Crystal & Space group & Case & Functional & Lower limit of the electrochemical stability window vs. Na [V] & First-step Na uptake capacity [mAh/g] & Anodic limit vs. Na [V] & Gravimetric capacity from sodium released in the initial oxidation step [mAh/g] \\
\hline
monoclinic Na$_3$MgNbO$_5$ & C2 & metal: Na & r²SCAN & 0.00 & 0 & 2.90 & 201 \\
triclinic Na$_5$LiSi$_2$O$_7$ & P1 & metal: Na & r²SCAN & 0.06 & 116 & 2.58 & 123 \\
tetragonal NaBiSnS$_4$ & P4$_1$22 & metal: Na & r²SCAN & 2.12 & 37 & 2.45 & 56 \\
NaFeSiF7 & Imma & metal: Na & r²SCAN & 2.95 & 112 & 3.23 & 56 \\